## Zn₄Au₄InMgBa₂ (C2/m)
PBEsol results
mean density of states in a window of roughly ±0.4 eV centred on EF: 0.434 states/eV per atom

## Sn₅GeC₄ (Imm2)
HISS results
mean density of states in a window of roughly ±0.4 eV centred on EF: 0.033 states/eV per atom

## Au₉Ti₂Hf (P-3m1)
PBEsol results
mean density of states in a window of roughly ±0.4 eV centred on EF: 1.145 states/eV per atom
spin polarization ratio near the Fermi energy: 29.39 %
highest spin magnetic moment among all atomic sites: 1.183 μ_B
ΔE_mix vs. Pm-3m TiAu₃ and Pm-3m HfAu₃: -2.608 meV atom⁻¹

## GaAlSc₆Si₄ (C2/m)
r2SCAN results
mean density of states in a window of roughly ±0.4 eV centred on EF: 0.508 states/eV per atom

## La6As2SbBi3 (C2/m), at 3 GPa
r2SCAN results
mean density of states in a window of roughly ±0.4 eV centred on EF: 0.150 states/eV per atom

## AlZn₂Ti₃ (P2/m)
BLYP results
mean density of states in a window of roughly ±0.4 eV centred on EF: 0.948 states/eV per atom

## Sn3Pb2Si3 (Amm2)
PBEsol results
mean density of states in a window of roughly ±0.4 eV centred on EF: 0.198 states/eV per atom
highest Gamma-point phonon wavenumber of the calculated cell: 383.0 cm⁻¹

## Hf3ZrV2N6 (P-6m2)
SCAN results
mean density of states in a window of roughly ±0.4 eV centred on EF: 0.473 states/eV per atom

## Ag₂Sc₃In (P4/mmm)
HSE06 results
mean density of states in a window of roughly ±0.4 eV centred on EF: 0.545 states/eV per atom

## C₅Bi₄ (R3c)
r2SCAN results
mean density of states in a window of roughly ±0.4 eV centred on EF: 0.204 states/eV per atom

## Rh₂OsTa (C2/m)
LAK results
mean density of states in a window of roughly ±0.4 eV centred on EF: 0.629 states/eV per atom

## Sc₆SiGe₂Se₃ (C2/m)
PBEsol results
mean density of states in a window of roughly ±0.4 eV centred on EF: 0.297 states/eV per atom
Hill-averaged shear modulus GH: 44.83 GPa
polycrystalline Young's modulus (Hill): 113.8 GPa
highest Gamma-point phonon wavenumber of the calculated cell: 334.6 cm⁻¹
ΔE_mix vs. R-3m Sc₂GeSe and R-3m Sc₂SiSe: 0.004 meV atom⁻¹
Voigt-Reuss-Hill Poisson ratio ν_VRH: 0.270

## NiZrB₄ (Cmmm)
HSE06 results
mean density of states in a window of roughly ±0.4 eV centred on EF: 0.221 states/eV per atom

## TaHf₂N₃ (C2/m)
r2SCAN results
mean density of states in a window of roughly ±0.4 eV centred on EF: 0.312 states/eV per atom

## NiPt3 (R-3m)
r2SCAN results
mean density of states in a window of roughly ±0.4 eV centred on EF: 1.033 states/eV per atom
spin polarization ratio near the Fermi energy: -31.24 %
highest spin magnetic moment among all atomic sites: 1.072 μ_B

## Ni2AuCu (C2/m)
r2SCAN results
remark: doubtful
mean density of states in a window of roughly ±0.4 eV centred on EF: 0.859 states/eV per atom
highest Gamma-point phonon wavenumber of the calculated cell: 247.7 cm⁻¹